First-principles data

formula; symmetry; method; remark; result
Pm-3m KMgF3(100) on Fm-3m LiF(100); -; r²SCAN+rVV10 with HSE06 band edges; -; "VBO (KMgF₃ relative to LiF) -0.0549 eV; CBO (KMgF₃ relative to LiF) -2.11 eV"
Sn (100)/V₃Ge (111) interface; -; r²SCAN+rVV10; -; "work of separation 2.96 J/m2; minimum interfacial distance 2.75 Å; ΔΦ (Sn relative to V₃Ge) 0.202 eV"
P6/mmm TaB2(0001) on R-3m MgAl2Se4(0001); -; r²SCAN+rVV10 with HSE06 band edges; this method failed a lab check: a barrier's change between two metals on one substrate; "n-SBH 0.341 eV; p-SBH 1.62 eV"
c-BN (110)/Cu₂CdGeTe₄ (110) interface; -; r²SCAN+rVV10; -; "work of separation 0.453 J/m2; minimum interfacial distance 2.07 Å; potential step due to the interface dipole 0.179 eV"
P63/mmc Cd(0001) on R-3m RbLaSe2(0001); -; r²SCAN+rVV10; this method failed a lab check: work of separation; work of separation 0.217 J/m2
Zr/SiGe (110) metal-semiconductor junction; -; r2SCAN; -; interfacial energy γ -1.84 J/m2
ZrCuSi₂; No. 129; r2SCAN; -; formation enthalpy -0.54 eV/atom
Ta₂Se₃ (101̄)/In (001) interface; -; r²SCAN+rVV10; -; "work of separation 0.531 J/m2; minimum interfacial distance 3.12 Å; ΔΦ (Ta₂Se₃ relative to In) 0.624 eV"
bilayer YCl₃; -; r²SCAN+rVV10; -; "work of separation 0.140 J/m2; shear stiffness per unit area 8.58 GPa/nm; vertical separation Δz from the lower layer's top atom to the upper layer's bottom atom 2.96 Å"
Ag₀.₅K₀.₅SbO₃/KTaO₃ heterostructure on SrTiO₃(001); -; a dielectric-dependent hybrid with spin–orbit coupling; this method failed a lab check: barrier for electrons; CBO (KTaO3 relative to Ag0.5K0.5SbO3) 1.99 eV
CoPt (001)/AlAs (100); -; r²SCAN+rVV10 with HSE06 band edges; this method failed a lab check: a barrier's change between two metals on one substrate; "n-SBH 1.05 eV; p-SBH 0.931 eV"
RbErO₂ (101̄1)/tetragonal BaTiO₃ (110) junction; -; r²SCAN+rVV10 with HSE06 band edges; 4f levels left out; "VBO (RbErO₂ relative to BaTiO₃) -0.548 eV; CBO (RbErO₂ relative to BaTiO₃) 1.26 eV"
MnTiO₃ (0001)/SrO (100) interface; -; r²SCAN+rVV10; -; "work of separation 1.21 J/m2; minimum interfacial distance 1.94 Å; potential step due to the interface dipole 0.0814 eV"
Sb₂TeSe₂ (0001)/tetragonal ZrO₂ (101) interface; -; r²SCAN+rVV10; -; "work of separation 0.324 J/m2; minimum interfacial distance 3.23 Å; potential step due to the interface dipole -0.0928 eV"
MgAu (111)/ZrCl₂ (0001); -; r²SCAN+rVV10 with HSE06 band edges; this method failed a lab check: a barrier's change between two metals on one substrate; "n-SBH 0.967 eV; p-SBH 0.401 eV"
Zn (0001)–TaN-ended ε-Fe2N-structured Ta₂N (101̄1) interface; -; r²SCAN+rVV10; -; "work of separation 1.92 J/m2; min(W_sep, 2γ_metal) 1.15 J/m2; contact angle (CA) 0 degrees; interlayer distance at the interface 1.98 Å"